## HfZrP2F2, two-dimensional (2D) nanosheet
HSE06@PBE results
theoretical band gap: 1.61 eV

## Mg2NiAgSb2 [I-4c2]
PBE results
net magnetic moment: 0.00 μB/atom

## MnPO3 [C2/m]
r2SCAN0 results
theoretical smallest direct gap: 6.353 eV
largest spin moment on one atom: 4.608 μB

## Sc2AlIn3N6 [P1], +1.5% biaxial strain in the (010) plane, other dimensions held
LDA results
theoretical smallest direct gap: 1.550 eV

## PdPtGeSi [Pm], at 5 GPa
PBEsol results
longest distance from Ge to its first shell of neighbours: 2.880 Å
change in volume: -2.757 %

## FeCoTe2 [Imm2]
PBE results
density of states within about 0.2 eV of the Fermi level: 0.875 states/eV per atom
spin polarisation near the Fermi level: -7.00 %
largest spin moment on one atom: 1.627 μB

## Co2VAsO7 [Cm]
r2SCAN results
net magnetic moment: 0.00 μB/atom

## Y3Ti2AlO9 [P-3m1], constrained to the La3Ti2AlO9 lattice
PBE results
net magnetic moment: 0.07 μB/atom